First-principles data

At the DFT (r2SCAN) level, LiMgPt2 [Fm-3m] (element: Mg) shows an average screening-induced shift of the magnesium 2p3/2 level of 0.47 eV.
According to r2SCAN+rVV10, Ti3Hg4B4 [P-3m1] has a density of 10.78 g cm⁻³, an energy of cohesion of 4.51 eV/atom and a N(E_F) of 0.388 per eV per atom.
According to r2SCANh, Cd2GeSiP4 [I-4] has a calculated minimum direct band gap of 2.13 eV, a calculated band gap including spin-orbit coupling of 2.13 eV and a density of 4.30 g cm⁻³.
According to r2SCAN+rVV10, HfSnSe3 [Pnma] has a cell volume per atom of 26.9 Å³ per atom.
According to DFT (r2SCAN), LiCaN [Pnma] has a density of 2.39 g cm⁻³, an E_compound − E_competing phases of -38 meV atom⁻¹ and an energy of cohesion of 3.59 eV/atom.
At the DFT (r2SCAN) level, Ga4GeAs3 [P-43m] shows a calculated VBM–CBM gap of 0.00 eV.
According to RPBE, the (001) surface of LiNb14O15 [Pmmm] has an E_ad of N using RPBE of -2.07 eV.
At the rev-vdW-DF2 level, Al2Te5 [C2/c] shows a cell volume per atom of 33.8 Å³ per atom.
According to DFT (r2SCAN), CsNdIr4Si4 [P4mm] has a ΔH_f of -0.72 eV/atom.
At the r2SCAN+rVV10 level, neutral Vac_La in La5IrAs4 [I4/m] (lanthanum chemical potential at its upper limit) shows a formation enthalpy of 6.44 eV.
According to DFT (r2SCAN), Si9O4N6 [Cm] has a density of 2.67 g cm⁻³, an E_compound − E_competing phases of 61 meV atom⁻¹ and an energy of cohesion of 5.94 eV/atom.
At the DFT (r2SCAN) level, MgO [Fm-3m] shows a density of 3.60 g cm⁻³, an E_compound − E_competing phases of -1570 meV atom⁻¹ and an energy of cohesion of 5.25 eV/atom. Experiment gives it a density of 3.6 g/cm³ (periclase, 298 K) and a cohesive energy of 998 kJ/mol, or 5.17 eV per atom (heats of formation).
According to DFT (r2SCAN), La2Sc2Si2B [I4/mmm] has a net magnetic moment μ of 0.00 μ_B/atom.
According to DFT (PBEsol), the (112) surface plane of LuPa3N4 [P4/nmm] has a work function φ of 2.51 eV.
According to DFT (r2SCAN), the (201) surface plane of L10 MnAl has a specific surface energy of 1.79 J/m².
According to DFT (r2SCAN), the (112) surface plane of MgTiO3 [P21/c] has a specific surface energy of 1.04 J/m².
According to DFT (r2SCAN), BaBeGeO4 [P31c] has a net magnetic moment μ of 0.00 μ_B/atom.
According to DFT (r2SCAN), Ca2PtZn2As3 [P63/mmc] has a net magnetic moment μ of 0.00 μ_B/atom.
At the DFT (r2SCAN) level, the (112) surface of Rh2HfSn [I4/mmm] shows a work function φ of 4.15 eV.
At the r2SCAN (on a learned potential's structures, which DFT didn't relax again where its forces were small, with any size correction from that potential's own relaxations) level, Cu2TiO3 [Pccm] (ion: O, by: vacancy, directions: 1) shows a V_O hopping barrier E_mig for the easiest percolating pathway of 0.07 eV.
According to r2SCAN+rVV10, the (010) surface plane of Zn3SbTe2 [Imm2] has a work function φ of 5.08 eV.
According to r2SCAN+rVV10, zinc blende InSb has a density of 5.67 g cm⁻³ and an energy of cohesion of 2.92 eV/atom. In experiments on InSb (F-43m), the density is 5.78 g/cm³ (300 K) and the cohesive energy is 523 kJ/mol (298 K, enthalpy of atomization at 25 C).
According to DFT (r2SCAN), Rb2GaO2F [Pna21] has a net magnetic moment μ of 0.00 μ_B/atom.
At the r2SCAN+rVV10 level, ordered InSb0.25P0.75 [I-42m] shows a cell volume per atom of 27.6 Å³ per atom.
According to DFT (r2SCAN), In8Ga3N11 [Cmc21] has a cell volume per atom of 14.3 Å³ per atom.
At the DFT (r2SCAN) level, the (100) surface of NiCu11Ge3Sb [P21/m] (no spin) shows a specific surface energy of 1.00 J/m².
At the r2SCAN+rVV10 level, Li12Cu10Te11 [C2] shows a density of 5.70 g cm⁻³, an E_compound − E_competing phases of 31 meV atom⁻¹ and an energy of cohesion of 3.32 eV/atom.
At the HSE06+D3 level, SrLaPTe [Pmmn] shows a calculated minimum direct band gap of 1.24 eV, a density of 5.24 g cm⁻³ and an E_compound − E_competing phases of 95 meV atom⁻¹.
At the DFT (r2SCAN) level, HfTiO4 [I41/amd] shows a density of 6.62 g cm⁻³, an E_compound − E_competing phases of 108 meV atom⁻¹ and an energy of cohesion of 7.19 eV/atom. Experimentally, HfTiO4 (Pbcn) has a density of 7.21 g/cm³.
According to r2SCAN+rVV10, Sr24WSi7O8 [Pm] has a B_0 of 51 GPa.
At the DFT (r2SCAN) level, NaTaPd5 [P4/mmm] shows a cell volume per atom of 18.6 Å³ per atom.
At the DFT (r2SCAN) level, Ru4SbAs3 [Pm] shows a calculated VBM–CBM gap of 0.00 eV.